Calculations on W substituting for Mo in MoAl12 [Im-3] (1 in 4) with GGA-PBEsol (remark: doubtful) yield an electronic density of states near the Fermi level (within about 0.4 eV) of 0.321 states/eV per atom.
Calculations on tetragonal F$_5$PdTl$_2$ [P4/mmm] with SCAN+rVV10 (remark: doubtful: the k-mesh, or the interpolation on it, may be too coarse) yield an electronic density of states near the Fermi level (within about 0.4 eV) of 0.096 states/eV per atom.
Calculations on Te substituting for Se in Zr5Pb3Se [P63/mcm] (1 in 4) with HSE yield an electronic density of states near the Fermi level (within about 0.4 eV) of 0.354 states/eV per atom.
Calculations on hexagonal close-packed Ru with LDA (VWN) yield an electronic density of states near the Fermi level (within about 0.4 eV) of 0.813 states/eV per atom.
With HSE, we obtain for Sr2AgGa3Al4 [P-4m2] (remark: doubtful) an electronic density of states near the Fermi level (within about 0.4 eV) of 0.209 states/eV per atom.
Calculations on substitutional molybdenum on the vanadium site (Mo$_\text{V}$) (site 2 of 2) in hexagonal Ir$_3$Pt$_3$V$_2$ [P$\bar{6}$m2] (1 out of 6) with MS1 yield an electronic density of states near the Fermi level (within about 0.4 eV) of 0.846 states/eV per atom.
Calculations on tetragonal AgInPt$_6$ [P4/mmm] with AM05 yield an electronic density of states near the Fermi level (within about 0.4 eV) of 0.834 states/eV per atom.
Calculations on YPtAs [P63/mmc] with DFT-LDA yield an electronic density of states near the Fermi level (within about 0.4 eV) of 0.284 states/eV per atom.
With GGA-PBEsol, we obtain for substitutional palladium on the iridium site (PdIr) in tetragonal CuIr$_2$Ta [I4/mmm] (1 out of 16) an electronic density of states near the Fermi level (within about 0.4 eV) of 0.546 states/eV per atom.
Calculations on Ga substituting for Pd in A15 V3Pd [Pm-3n] (12.5% Ga) with MS0 yield an electronic density of states near the Fermi level (within about 0.4 eV) of 1.068 states/eV per atom.
Calculations on a neutral strontium vacancy defect (VSr) in rhombohedral GePd$_3$Sr$_2$ [R$\bar{3}$m] (supercell size: 24 atoms) with MVS yield an electronic density of states near the Fermi level (within about 0.4 eV) of 0.296 states/eV per atom.
Calculations on Sr4Al5Ga [Amm2] with r²SCAN yield an electronic density of states near the Fermi level (within about 0.4 eV) of 0.584 states/eV per atom, a G$_H$ of 25.93 GPa, a Hill-averaged Young's modulus of 63.06 GPa, a Poisson's ratio ν$_H$ in the Hill approximation of 0.216, a polycrystalline longitudinal sound velocity of 4.829 km s⁻¹ and a polycrystalline transverse sound velocity of 2.906 km s⁻¹.